Simulation summary

4H-silicon carbide, defect pair of a P dopant on a Si site and a Be dopant on a Si site, 4H polytype, charge 0, spin 1/2, on the hexagonal site of Si and the quasi-cubic site of Si, about C1 symmetry, nucleus: C with 1 Be at 1.81 Å and 3 Si at 1.84 to 1.86 Å, 3.2 Å from the atom with the most spin
functional: hybrid DFT (HSE06)
¹³C Fermi contact term a: 11.0 MHz
b(¹³C) (where A∥ = a + 2b): 6.06 MHz
Voronoi spin population of the atom: 0.053 electrons
site-projected net spin of s character (PAW sphere): 0.003 electrons
p-orbital spin population in the atom's PAW sphere: 0.032 electrons

monoclinic zirconium oxide, defect pair of a Sr dopant on a Zr site and a C dopant on an O site, charge -1, spin 1/2, on the O site with 3 Zr at a mean 2.09 Å, about C1 symmetry, nucleus: C with 1 O at 1.44 Å and 2 Zr at 2.16 to 2.27 Å, part of the defect and with the most spin
functional: r2SCAN on HSE06 geometries
remark: in a test radical the isotropic part was over 25% off the all-electron value
¹³C Fermi contact term a: 138 MHz
b(¹³C) (where A∥ = a + 2b): 63.3 MHz

diamond (carbon), Si–vacancy pair, charge -1, spin 1/2, about C2h symmetry, nucleus: C with 4 C at 1.52 to 1.56 Å, 1.52 Å from the atom with the most spin, mean of 4 alike
functional: r2SCAN on HSE06 geometries
remark: in a test radical the isotropic part was over 25% off the all-electron value
¹³C Fermi contact term a: -4.19 MHz
b(¹³C) (where A∥ = a + 2b): 2.07 MHz

HZO (Pc), defect pair of a Sc dopant on a Hf site and a C dopant on an O site, polar orthorhombic phase, Hf and Zr in alternate (001) planes, charge 0, spin 1/2, on the O site with 2 Hf and 1 Zr at a mean 2.11 Å, about C1 symmetry, nucleus: C with 1 O at 1.39 Å, 1 Hf at 2.23 Å, 1 Sc at 2.26 Å and 2 Zr at 2.36 to 2.60 Å, part of the defect and with the most spin
functional: DD-PBE0 on HSE06 geometries
remark: this charge is never the stable one
¹³C Fermi contact term a: 36.8 MHz
b(¹³C) (where A∥ = a + 2b): 57.8 MHz
Voronoi spin population of the atom: 0.596 electrons

α-aluminium oxide, defect pair of a C dopant on an O site and a C dopant on an O site, charge +1, spin 1/2, about C1 symmetry, nucleus: C with 1 C at 1.32 Å and 3 Al at 2.02 to 2.09 Å, part of the defect and with the most spin
functional: hybrid DFT (HSE06)
¹³C Fermi contact term a: 15.9 MHz
b(¹³C) (where A∥ = a + 2b): 36.2 MHz
Voronoi spin population of the atom: 0.338 electrons
site-projected net spin of s character (PAW sphere): 0.008 electrons
p-orbital spin population in the atom's PAW sphere: 0.175 electrons

h-boron nitride, defect pair of a Si dopant on a B site and a C dopant on a N site, at the measured lattice, charge +1, spin 1/2, about Cs symmetry, nucleus: C with 2 B at 1.51 Å and 1 Si at 1.74 Å, part of the defect and with the most spin
functional: DD-PBE0 on HSE06 geometries
¹³C Fermi contact term a: 40.1 MHz
b(¹³C) (where A∥ = a + 2b): 59.9 MHz
Voronoi spin population of the atom: 0.660 electrons

beta-Si3N4 (P63/m), C on Si's site next to Mg on Si's site, charge -1, spin 1/2, about C1 symmetry, nucleus: C with 3 N at 1.31 to 1.42 Å, part of the defect, 2.65 Å from the atom with the most spin
functional: hybrid DFT (HSE06)
¹³C Fermi contact term a: 0.10 MHz
b(¹³C) (where A∥ = a + 2b): 0.65 MHz
Voronoi spin population of the atom: -0.001 electrons

β-gallia, defect pair of a Mg dopant on a Ga site and a C dopant on an O site, charge 0, spin 1/2, on the O site with 3 Ga at a mean 1.91 Å and the Ga site with 6 O at a mean 2.00 Å, about C1 symmetry, nucleus: C with 1 O at 1.42 Å and 2 Ga at 1.93 to 2.02 Å, part of the defect and with the most spin
functional: DD-PBE0 on HSE06 geometries
¹³C Fermi contact term a: 97.1 MHz
b(¹³C) (where A∥ = a + 2b): 66.6 MHz
Voronoi spin population of the atom: 0.713 electrons